Simulation summary

| crystal | symmetry | system | method | DOS near E_F (about ±0.4 eV) [states/eV per atom] |
|---|---|---|---|---|
| Li₇Sn₂ | Cmmm | Li_{Sn}⁰ (next to 13 Li and 1 Sn), periodic cell with 36 atoms | LDA | 0.217 |